Computed values

Formula	Space group	System	Theory	Formation energy [eV]
monoclinic Cu4Ca3Si2	#12	neutral Si antisite on the Cu site (next to 2 Cu and 1 Si), 27-atom cell, from the pure elements	PET-OMat-S (machine-learned potential)	-0.73
L10 IrTa	-	neutral Ta vacancy, 32-atom cell, Ta-rich	GGA-PBEsol	2.82